crystal; symmetry; functional; result
YLuH2O2S2; Pm; PBEsol; "m_h* (harmonic average over directions) 0.953 mₑ; median optical transition energy 6.467 eV"
LuV2O6; No. 12; HSE06; magnetic moment per atom 0.11 μB/atom